Computed values

crystal, symmetry, case, method, remark, result
NbWB(100) surface, Cmcm, 9.7 Å thick film, DFT (r2SCAN), -, average nearest-neighbor distance ⟨d_NN⟩ 2.230 Å; separation of the film's two opposite outermost atomic planes 8.025 Å; minimum atomic pair distance r_min 1.798 Å
Sn4GeTe5(100) surface, I4, 4.9 Å thick film, hybrid DFT (HSE06), -, average nearest-neighbor distance ⟨d_NN⟩ 2.819 Å; separation of the film's two opposite outermost atomic planes 3.883 Å; minimum atomic pair distance r_min 2.462 Å
Sc2PAs(11-20) surface, R-3m, 3.8 Å thick film, DFT (r2SCAN), -, average nearest-neighbor distance ⟨d_NN⟩ 2.516 Å; separation of the film's two opposite outermost atomic planes 2.291 Å; minimum atomic pair distance r_min 2.491 Å
Sc3IrRh2Sn3(10-10) surface, P-62m, 12.8 Å thick film, DFT (r2SCAN), -, average nearest-neighbor distance ⟨d_NN⟩ 2.713 Å; separation of the film's two opposite outermost atomic planes 10.98 Å; minimum atomic pair distance r_min 2.656 Å
WInO4(001) surface, P2_1/c, 8.0 Å thick film, DFT (r2SCAN), -, average nearest-neighbor distance ⟨d_NN⟩ 1.900 Å; separation of the film's two opposite outermost atomic planes 8.001 Å; minimum atomic pair distance r_min 1.725 Å
Ni2CuAl2(11-20) surface, R3m, 5.3 Å thick film, DFT (r2SCAN), -, average nearest-neighbor distance ⟨d_NN⟩ 2.381 Å; separation of the film's two opposite outermost atomic planes 4.196 Å; minimum atomic pair distance r_min 2.312 Å
AuGa2, -, "(111) film, about 10 Å thick, with Sb for the outermost Ga", DFT (PBEsol), -, average nearest-neighbor distance ⟨d_NN⟩ 2.643 Å; out-of-plane distance between the outermost atoms 9.186 Å; distance from a substituted site to the nearest host atom in the film 2.752 Å
Ir2CoZn, -, "film, in (100) orientation,, approx. thickness 9 Å, Fe instead of the outermost Co", DFT (PBEsol), doubtful, average nearest-neighbor distance ⟨d_NN⟩ 2.571 Å; out-of-plane distance between the outermost atoms 7.604 Å; distance from a substituted site to the nearest host atom in the film 2.537 Å
CuSnBiTe3(010) surface, P2_1/m, 8.5 Å thick film, DFT (r2SCAN), -, average nearest-neighbor distance ⟨d_NN⟩ 2.756 Å; separation of the film's two opposite outermost atomic planes 6.761 Å; minimum atomic pair distance r_min 2.500 Å
TaCrGaC(11-20) surface, P-3m1, 4.5 Å thick film, DFT (r2SCAN), -, average nearest-neighbor distance ⟨d_NN⟩ 2.119 Å; separation of the film's two opposite outermost atomic planes 3.060 Å; minimum atomic pair distance r_min 1.874 Å
La5CoAu2(010) surface, Pbam, 12.4 Å thick film, DFT (r2SCAN), -, average nearest-neighbor distance ⟨d_NN⟩ 2.881 Å; separation of the film's two opposite outermost atomic planes 11.44 Å; minimum atomic pair distance r_min 2.685 Å
BaNi2Ge(10-10) surface, P6_3/mmc, 7.1 Å thick film, DFT (r2SCAN), -, average nearest-neighbor distance ⟨d_NN⟩ 2.498 Å; separation of the film's two opposite outermost atomic planes 5.955 Å; minimum atomic pair distance r_min 2.316 Å
NiSn6Bi(110) surface, C2/m, 17.1 Å thick film, DFT (r2SCAN), -, average nearest-neighbor distance ⟨d_NN⟩ 2.646 Å; separation of the film's two opposite outermost atomic planes 15.70 Å; minimum atomic pair distance r_min 2.437 Å
Au3O4(010) surface, P2_1/c, 13.6 Å thick film, DFT (r2SCAN), -, average nearest-neighbor distance ⟨d_NN⟩ 1.998 Å; separation of the film's two opposite outermost atomic planes 12.22 Å; minimum atomic pair distance r_min 1.956 Å
distrontium silicate (Sr2SiO4), P2_1/m, "(100) slab, 10.4 Å thick film", hybrid DFT (HSE06), -, average nearest-neighbor distance ⟨d_NN⟩ 1.852 Å; separation of the film's two opposite outermost atomic planes 9.553 Å; minimum atomic pair distance r_min 1.614 Å
In2AlBSb4(010) surface, Cm, 10.7 Å thick film, DFT (r2SCAN), -, average nearest-neighbor distance ⟨d_NN⟩ 2.508 Å; separation of the film's two opposite outermost atomic planes 9.770 Å; minimum atomic pair distance r_min 2.256 Å